Calculated properties

We ran HSE06+D3(BJ)//r2SCAN+rVV10 on the Bi_2 cluster on a 1T-PtSe$_{2}$ monolayer (lowest-energy structure found, unreacted with the surface) (remark: the same calculation in r2SCAN+rVV10 missed its lab check) and found that its energy gain per atom on clustering of isolated adatoms (positive if clustering is favorable) is 0.88 eV, its E_(N−1) + E$_{1}$ − E$_{N}$ (adsorbed clusters and isolated adatom) is 1.77 eV and its cohesive energy per atom of the adsorbed cluster, including its bonding to the surface, vs. free atoms (positive = bound) is 1.73 eV. When an adsorbed Pt2 cluster on otherwise adsorbate-free wurtzite ZnO(10$\bar{1}$0) (lowest-energy structure found, unreacted with the surface) is calculated with HSE06+D3(BJ)//r2SCAN+rVV10 (remark: the same calculation in r2SCAN+rVV10 missed its lab check; the intact adatom is only metastable), the energy gain per atom on clustering of isolated adatoms (positive if clustering is favorable) is 0.50 eV and the E_(N−1) + E$_{1}$ − E$_{N}$ (adsorbed clusters and isolated adatom) is 1.01 eV. We ran PBEsol on a 4-atom Ti cluster on the β-Si$_{3}$N$_{4}$(10$\bar{1}$0) surface terminated by 4.5 NH$_{2}$ and 4.5 NH per nm² (lowest-energy structure found, unreacted with the surface) (remark: the same calculation in r2SCAN+rVV10 missed its lab check; may include a change of the surface itself; rests on an intact structure that is metastable against reacting with the surface; the flat form isn't level) and found that its energy gain per atom on clustering of isolated adatoms (positive if clustering is favorable) is 1.89 eV, its E_(N−1) + E$_{1}$ − E$_{N}$ (adsorbed clusters and isolated adatom) is 2.53 eV, its formation energy per atom with respect to bulk metal is 2.11 eV, its cohesive energy per atom of the adsorbed cluster, including its bonding to the surface, vs. free atoms (positive = bound) is 3.72 eV and its fragmentation energy into adsorbed clusters of 2 and 2 atoms is 2.38 eV. When Nb_3 adsorbed on TMS-functionalized α-cristobalite SiO$_{2}$(101) (2.4 O-TMS and 2.4 OH groups per nm²) (lowest-energy structure found, unreacted with the surface) is calculated with r2SCAN+rVV10 (remark: this method missed its lab check; an atom lies within the surface; may include a change of the surface itself; rests on an intact structure that is metastable against reacting with the surface), the energy gain per atom on clustering of isolated adatoms (positive if clustering is favorable) is 2.07 eV and the E_(N−1) + E$_{1}$ − E$_{N}$ (adsorbed clusters and isolated adatom) is 3.22 eV. When Zn_4 cluster on the bare buckled-dimer Si(100) surface in its p(2×2) cell (lowest-energy structure found, unreacted with the surface) is calculated with PBEsol (remark: the same calculation in r2SCAN+rVV10 missed its lab check), the energy gain per atom on clustering of isolated adatoms (positive if clustering is favorable) is 0.11 eV, the formation energy per atom with respect to bulk metal is 0.09 eV, the cohesive energy per atom of the adsorbed cluster, including its bonding to the surface, vs. free atoms (positive = bound) is 1.49 eV and the fragmentation energy into adsorbed clusters of 2 and 2 atoms is 0.09 eV.